Calculated properties

a hydrogen-like model (on r2SCAN+rVV10's band mass) run on zinc indium tantalum nitride (Zn2InTaN4) (I-42m), substitutional lanthanum on the zinc site (remark: a hydrogen-like estimate) finished: HSE06 lanthanum donor ionization energy = 0.06 eV, ionisation energy of the defect's deepest level with respect to the nearer band edge (HSE06) = 0.06 eV